According to DFT (r2SCAN), neutral Mn on the Hf site (Mn_Hf) in Hf₂MnPd₉ in P4/mmm (24-atom host supercell, chemical potentials taken from the elemental phases) has a defect formation energy of 2.36 eV.